{"compound": "SnGe₅Si₂", "space_group": "I4̄", "system": "substitutional Sb on the Sn site, 1 in 5", "method": "PET-OMAD-S (machine-learned potential)", "substitutional energy [eV]": 0.44}
{"compound": "Hf2Sn", "space_group": "I4/mcm", "system": "As substituting for Sn, 1 in 8", "method": "PBEsol", "substitutional energy [eV]": -1.34}